Calculated properties

intermetallic IrPt₂Al₃ [Cmmm, orthorhombic] | r2SCAN+rVV10 | formation enthalpy: -0.95 eV atom⁻¹
ordered MgIn₀.₅Ga₀.₅ [P4/mmm, tetragonal] | r²SCAN | formation enthalpy: -0.13 eV atom⁻¹
intermetallic Ag₂AuCu [P4/mmm, tetragonal] | rev-vdW-DF2 (remark: doubtful: it includes the strain energy of another functional's geometry) | formation enthalpy: 0.02 eV atom⁻¹
Hf2FePd9 [P-3m1] | GGA-PBEsol (remark: not the ground state) | formation enthalpy: -0.62 eV atom⁻¹
yttrium lutetium copper oxide (YLuCuO₂) [I4mm, tetragonal] | r²SCAN | formation enthalpy: -2.49 eV atom⁻¹
Al₃GaP₂Sb₂ [C2, monoclinic] | PET-OMAD-S+D3(BJ) (machine-learned potential) | formation enthalpy: -0.23 eV atom⁻¹
intermetallic RuPt₂RhAl₂ [P4̄m2, tetragonal] | PET-MAD-S 1.6 (machine-learned potential) | formation enthalpy: -0.20 eV atom⁻¹
intermetallic CaPd₂AgZn₂ [P3̄m1, trigonal] | r²SCAN | formation enthalpy: -0.45 eV atom⁻¹
W5MoSi2 [P-4m2] | optB86b-vdW (remark: doubtful: it includes the strain energy of another functional's geometry) | formation enthalpy: -0.08 eV atom⁻¹
ZrSnS₂Te₂ [P3m1, trigonal] | mBEEF (remark: doubtful: it includes the strain energy of another functional's geometry) | formation enthalpy: -0.75 eV atom⁻¹
calcium tin telluride (CaSnTe₂) [P4/mmm, tetragonal] | r2SCAN+SOC (remark: doubtful: it includes the strain energy of another functional's geometry) | formation enthalpy: -1.08 eV atom⁻¹
HgCd4Se2Te3 [R3m] | r²SCAN | formation enthalpy: -0.54 eV atom⁻¹
intermetallic MnFePt₂ [I4̄m2, tetragonal] | AM05 | formation enthalpy: -0.23 eV atom⁻¹
intermetallic MgZrTa [Cmme, orthorhombic] | PET-OMAD-S (machine-learned potential) | formation enthalpy: 0.04 eV atom⁻¹
ordered SiS₀.₅Te₁.₅ [Cm, monoclinic] | PET-OMAD-S+D3(BJ) (machine-learned potential) | formation enthalpy: -0.12 eV atom⁻¹
WC-type MoN [P6̄m2, hexagonal] | DFT-LDA | formation enthalpy: -0.71 eV atom⁻¹ [measured: MoN (phase not stated): formation enthalpy = -70 kJ/mol]
In₇P₂As₃Sb₂ [R3m, rhombohedral] | r²SCAN | formation enthalpy: -0.31 eV atom⁻¹
strontium ruthenium nitride (Sr₄RuN₄) [C2/c, monoclinic] | GGA-PBEsol | formation enthalpy: -0.53 eV atom⁻¹
BaZnGaSi2 [I-4m2] | r2SCAN+SOC | formation enthalpy: -0.32 eV atom⁻¹
HfZrWC2 [R3m] | N12 | formation enthalpy: -0.63 eV atom⁻¹
intermetallic TiNiAl [P6₃/mmc, hexagonal] | MACE-MPA-0 (machine-learned potential) | formation enthalpy: -0.52 eV atom⁻¹
Be₂Hg₄TeSe₅ [Cm, monoclinic] | DFT-LDA (remark: doubtful: it includes the strain energy of another functional's geometry) | formation enthalpy: -0.34 eV atom⁻¹
silver manganese tin sulfide (Ag₂MnSnS₄) [I4̄2m, tetragonal] | GGA-PBEsol | formation enthalpy: -0.13 eV atom⁻¹
intermetallic ZrIrCuAl [F4̄3m, cubic] | SevenNet-l3i5 (machine-learned potential) | formation enthalpy: -0.63 eV atom⁻¹
Tl2HSI [P4mm] | HSE | formation enthalpy: -0.46 eV atom⁻¹
HfZr3GeSi [C2] | PET-MAD-S 1.6 (machine-learned potential) | formation enthalpy: -0.80 eV atom⁻¹
Ba3Y [P4/mmm] | GGA-PBEsol | formation enthalpy: 0.16 eV atom⁻¹
intermetallic Nb₄Cu [Fmmm, orthorhombic] | HSE | formation enthalpy: 0.04 eV atom⁻¹
intermetallic AlYPd₂ [P4/mmm, tetragonal] | PET-OMat-S (machine-learned potential) | formation enthalpy: -0.81 eV atom⁻¹
LaTi₂Si₂C [P4/mmm, tetragonal] | BEEF-vdW | formation enthalpy: -0.77 eV atom⁻¹
intermetallic YScTi [I4mm, tetragonal] | MS-PBEl | formation enthalpy: 0.19 eV atom⁻¹
LaIBr₂ [Cmc2₁, orthorhombic] | r2SCAN+D3(BJ) | formation enthalpy: -2.35 eV atom⁻¹